Simulation summary

According to PBE, CsCl-type ruthenium monosilicide (Pm-3m, cubic) has a cell length a of 2.936 Å, a crystal density of 8.472 g/cm^3 and an average distance from each atom to its closest neighbor of 2.543 Å. As measured, RuSi (Pm-3m) has a = 2.909 Å (CsCl type) and a density of 8.5 g/cm³ (β, B2).

At the r2SCAN level, Al7GaP8 (Pm, monoclinic) (-2% uniaxial strain parallel to [010]) shows a mean atomic volume of 20.3 Å³ per atom.